When CaRhIrGa2 (I-4m2) is calculated with r²SCAN, the number of electrons in occupied 4p states per Ga atom is 2.4 and the centre of gravity of the occupied Ga 4p states with respect to the Fermi energy is -3.11 eV.
We ran r²SCAN on CaBi2F8 (C2/m) and found that its hole eff. mass (11° from a) is 1.4 m_0, its hole effective mass along b is 2.2 m_0 and its valence-band hole effective mass at an angle of 11° to the reciprocal axis c* is 4.7 m_0.
We ran r²SCAN on Sc2AuAl3 (R-3m) and found that its interband part of Im ε(ω) at a photon energy of 0.5 eV is 60, its interband part of Im ε(ω) at a photon energy of 0.75 eV is 39, its interband part of Im ε(ω) at a photon energy of 1 eV is 27, its interband part of Im ε(ω) at a photon energy of 1.25 eV is 20, its interband part of Im ε(ω) at a photon energy of 1.5 eV is 19 and its interband part of Im ε(ω) at a photon energy of 2 eV is 17.
When MgRuTeO6 (P42nm) is calculated with r²SCAN, the antiferromagnetic-to-paramagnetic transition temperature is 22 K, the MFA critical temperature Tc is 34 K, the Weiss constant θ is -69 K, the width of the magnon spectrum is 11 meV, the speed of the fastest magnons is 5.0 km/s and the velocity of the slowest spin waves is 3.7 km/s.
We ran r²SCAN on BaNiN3 (C2/m) and found that its mean atomic volume is 19.2 A^3/atom.
When C17H18N2OS (P-1) is calculated with r2SCAN+rVV10, the shortest H–N bond length is 1.02 angstrom, the shortest C–H bond length is 1.08 angstrom, the shortest C–O bond length is 1.23 angstrom, the shortest C–N bond length is 1.33 angstrom, the nearest-neighbour C–C distance is 1.38 angstrom and the shortest C–S bond length is 1.68 angstrom.
We ran r²SCAN on ZrVCo (Amm2) and found that its shortest V–Co bond length is 2.42 angstrom, its nearest-neighbour V–V distance is 2.43 angstrom and its shortest Zr–Co bond length is 2.84 angstrom.
When Hg2TcCl8 (C2/m) is calculated with r2SCAN+rVV10, the shortest Tc–Cl bond length is 2.36 angstrom and the shortest Hg–Cl bond length is 2.56 angstrom.